At the PBEsol on r2SCAN+rVV10 geometries level, a free-standing (011) slab of polar orthorhombic (Pca21) Hf0.5Zr0.5O2 with 8 cation layers (polar direction c, Hf/Zr/Hf/Zr plane sequence, each surface loses 1 O and gains as many NH per 37 Å² cell) (remark: not checked against measurements) shows a total energy of the corresponding bulk phase relative to the bulk m-phase (P21/c) of 55.2 meV per cation.